DFT results

- YbPb (space group P4/mmm, tetragonal): DFT-r2SCAN ħω_max 14 meV
- hcp Re (space group P63/mmc): DFT-r2SCAN ħω_max 25 meV
- Ni2Ga3 (space group P-3m1): DFT-r2SCAN ħω_max 35 meV
- HoPt (space group Pnma, orthorhombic): DFT-r2SCAN ħω_max 18 meV
- ZrRh4Zn2Al (space group P4/mmm, tetragonal): DFT-r2SCAN ħω_max 39 meV
- TbPtIn (space group P-62m, hexagonal): DFT-r2SCAN ħω_max 22 meV
- Sc2SiTe (space group R-3m): PBEsol with spin–orbit coupling ħω_max 42 meV
- scandium monosulfide (ScS) (space group P6_3/mmc, hexagonal): DFT-r2SCAN ħω_max 46 meV
- titanium diantimonide (TiSb2) (space group I4/mcm, tetragonal): PBEsol with spin–orbit coupling ħω_max 36 meV
- Ni3Si (space group Pm-3m): DFT-r2SCAN ħω_max 44 meV
- MgPd5Zn2 (space group I4/mmm, tetragonal): DFT-r2SCAN ħω_max 32 meV
- YPd5Al2 (space group I4/mmm): DFT-r2SCAN ħω_max 45 meV
- Ni4Ge3Si (space group P21/m): DFT-PBEsol ħω_max 47 meV
- WRu3 (space group P6_3/mmc, hexagonal): DFT-r2SCAN ħω_max 33 meV
- CaNiGe (space group P4/nmm, tetragonal): DFT-r2SCAN ħω_max 29 meV
- ε-NiIn: DFT-r2SCAN ħω_max 32 meV